r²SCAN+rVV10 run on α-cristobalite SiO2(101) with 4.9 single silanols per nm², band of the Si-O stretch of OH bonded to Si (mixed with the motion of the slab's own bonds; 5 modes per cell) at the reacting site after the step O-SiMe3* + Si2Cl6 → O-Si(SiCl3)Cl2* + SiMe3Cl (earlier: SiMe3(NMe2) binds at O-H and loses NMe2 as HNMe2; SiCl3 = trichlorosilyl), 1.6 nm² cell (remark: such values missed their lab check in r2SCAN+rVV10; the product may have lower forms) finished: harmonic wavenumber of the band's lowest mode = 942 cm-1, harmonic wavenumber of the band's highest mode = 985 cm-1
r²SCAN+rVV10 run on β-Si3N4(0001) with 6.0 NH2 and 6.0 NH per nm², band of the antisymmetric Si-N stretch of NH bonded to two Si (2 modes per cell) at the reacting site before the step N-H* + MoF6 → N-MoF5* + HF, 1.5 nm² cell (remark: such values missed their lab check in r2SCAN+rVV10; other bonds also changed, which the equation doesn't show; less sure, as it couples to atoms that were held) finished: harmonic wavenumber of the band's lowest mode = 944 cm-1, harmonic wavenumber of the band's highest mode = 952 cm-1, harmonic wavenumber (as seen by a field normal to the surface) = 952 cm-1, harmonic wavenumber (as seen by a field parallel to the surface) = 946 cm-1